Compound & Symmetry & Case & Theory & ρ × λ parallel to the c axis [10⁻¹⁶ Ω m²] \\
\hline
2H-TaS2 & P63/mmc & - & PBE+D3(BJ) & 74.86 \\
SrAl2Ge2 & P-3m1 & - & PBEsol & 177.9 \\
YCo$_2$Si$_2$ & I4/mmm, tetragonal & on the lattice of LaCo2Si2 & PBEsol & 10.80 \\
IrCuAl$_3$ & P3m1, trigonal & on the lattice of CoCuAl3 & PBEsol & 24.37 \\
SrAg5 & P6/mmm & - & PBEsol & 8.014 \\
Pd2In3 & P-3m1 & - & PBE & 20.02 \\
Hf$_2$TiCN$_2$ & I4/mmm, tetragonal & - & PBEsol & 22.48 \\
NbWCN & P3m1, trigonal & - & PBEsol & 55.09 \\
Pt2Ga3 & P-3m1 & on the lattice of Pt2Al3 & PBEsol & 23.85 \\
HfWMoC$_2$ & R3m, rhombohedral & - & PBE & 9.863 \\
Cu2PdH2 & I4/mmm & - & PBEsol & 17.37 \\
HfNb$_2$CN$_2$ & P$\bar{3}$m1, trigonal & on the lattice of TiNb2CN2 & PBE & 8.264 \\
Cu2TlSe2 & I4/mmm & - & PBEsol & 45.05 \\
LaAuAl$_3$ & I4mm, tetragonal & - & PBE & 23.52 \\
LaNi$_2$P$_2$ & I4/mmm, tetragonal & - & PBE & 12.91 \\
Hf2NbCN2 & I4mm & - & PBEsol & 21.53 \\